DFT results

Calculations on the point defect Sn_Se^0 (site 1 of 4) in PtSnSe4 in P-3m1, No. 164 (48-atom cell, chemical potentials of the pure elements) with SevenNet-0+D3(BJ) (machine-learned potential) yield a formation energy E_f of -0.58 eV.
Calculations on the point defect V_Ag^0 in Al5AgNi4 in P4/mmm, No. 123 (40-atom cell, chemical potentials of the pure elements) with DFT-PBEsol yield a formation energy E_f of 0.65 eV.
With DFT-r2SCAN, we obtain for a neutral Au-on-Ca antisite (next to 4 Au, 8 Ca and 1 Sr) in SrCa2Au in P4mm (32-atom cell, from the pure elements) (remark: doubtful: it includes the strain energy of another functional's geometry) a formation energy E_f of -0.27 eV.
Calculations on a neutral Zn-on-Cu antisite (site 2 of 3) in Cu5Zn6 in Immm (33-atom cell, Cu-rich) with DFT-PBEsol yield a formation energy E_f of 0.35 eV.
Calculations on the point defect V_Al^0 in Al2In3AsSb4 in C2, No. 5 (30-atom cell, chemical potentials of the pure elements) with MACE-MPA-0 (machine-learned potential) yield a formation energy E_f of 1.44 eV.
With DFT-PBEsol, we obtain for the point defect F_i^0 in RuLiF6 in P312, No. 149 (24-atom cell, chemical potentials of the pure elements) a formation energy E_f of 0.63 eV.
Calculations on the point defect V_Ga^0 (site 1 of 2) in Al4Ga4PAs7 in R3, No. 146 (32-atom cell, chemical potentials of the pure elements) with BLYP (remark: doubtful: it includes the strain energy of another functional's geometry) yield a formation energy E_f of 2.12 eV.
With DFT-HSE06, we obtain for the point defect V_Hf^0 (next to 8 Fe) in NiFe2Hf3 in P4/mmm, No. 123 (24-atom cell, chemical potentials of the pure elements) (remark: doubtful: it includes the strain energy of another functional's geometry) a formation energy E_f of 3.79 eV.
Calculations on a neutral Se vacancy (site 1 of 4) in KLaSiSe4 in P21 (28-atom cell, from the pure elements) with vdW-DF-cx (remark: doubtful: it includes the strain energy of another functional's geometry) yield a formation energy E_f of 2.20 eV.
With DFT-PBEsol, we obtain for the point defect Li_Y^0 in tetragonal YLF (24-atom cell, chemical potentials of the pure elements) (remark: doubtful: the cell, or its vacuum, may be too small for this result) a formation energy E_f of 12.88 eV.
Calculations on the point defect Pd_Mn^0 in Pd3Mn in P6_3/mmc, No. 194 (Pd-rich case, periodic cell with 24 atoms) with PET-OMat-S (machine-learned potential) yield a formation energy E_f of 0.00 eV.
Calculations on the point defect Se_i^0 in CrNaSe2 in P-3m1, No. 164 (36-atom cell, chemical potentials of the pure elements) with DFT-r2SCAN yield a formation energy E_f of 2.14 eV.
Calculations on the point defect Zn_Si^0 in ZnNi9Si2 in P4/mmm, No. 123 (48-atom cell, chemical potentials of the pure elements) with DFT-PBEsol yield a formation energy E_f of 1.63 eV.
Calculations on the point defect N_i^0 in monoclinic V6C5 in C2/m, No. 12 (V-rich case, periodic cell with 33 atoms) with DFT (LDA) (remark: doubtful: it includes the strain energy of another functional's geometry) yield a formation energy E_f of -1.43 eV.
With DFT-HSE06, we obtain for the point defect V_O^0 (site 2 of 3) in La6NO5 in C2/m, No. 12 (36-atom cell, chemical potentials of the pure elements) (remark: doubtful: it includes the strain energy of another functional's geometry) a formation energy E_f of 6.36 eV.
Calculations on the point defect V_Ge^0 in Al3PtY3Ge2 in P-62m, No. 189 (27-atom cell, chemical potentials of the pure elements) with DFT-r2SCAN yield a formation energy E_f of 2.26 eV.
Calculations on a neutral Ca-on-Al antisite in CaPt2AlGe in P4/nmm (30-atom cell, from the pure elements) with DFT-r2SCAN yield a formation energy E_f of 1.47 eV.
Calculations on the point defect V_Na^0 in Na2FrSbS4 in I-42m, No. 121 (32-atom cell, chemical potentials of the pure elements) with DFT-PBEsol yield a formation energy E_f of 3.48 eV.
Calculations on the point defect H_i^0 in MnCa2SbO6 in C2/m, No. 12 (40-atom cell, chemical potentials of the pure elements) with AM05 (remark: not the ground state; doubtful: it includes the strain energy of another functional's geometry) yield a formation energy E_f of 2.87 eV.
With PET-OMat-S (machine-learned potential), we obtain for the point defect V_Y^0 in Cu2YLa in P4/mmm, No. 123 (32-atom cell, chemical potentials of the pure elements) a formation energy E_f of 1.66 eV.
With OFR2, we obtain for a neutral Te-on-As antisite in La2AsTe in P4/mmm (32-atom cell, from the pure elements) (remark: doubtful: it includes the strain energy of another functional's geometry) a formation energy E_f of -0.36 eV.
With PET-OMat-S (machine-learned potential), we obtain for a neutral In vacancy in SrCaPd4In2 in P-6m2 (32-atom cell, from the pure elements) a formation energy E_f of 2.21 eV.
With DFT-r2SCAN, we obtain for the point defect V_Eu^0 in HgEu in Pm-3m, No. 221 (Hg-rich case, periodic cell with 32 atoms) a formation energy E_f of 0.80 eV.
Calculations on the point defect V_Ge^0 in Y4GeSnSe2 in I-4m2, No. 119 (32-atom cell, chemical potentials of the pure elements) with PET-OMat-S (machine-learned potential) yield a formation energy E_f of 2.46 eV.